Computed values

cubic BaZrO3
functional: PBE
mean electronic dielectric constant ε∞: 4.877
polarization-averaged long-wavelength refractive index: 2.208
birefringence n∥ − n⊥ relative to the optic axis: 0.000
measured: electronic permittivity = 4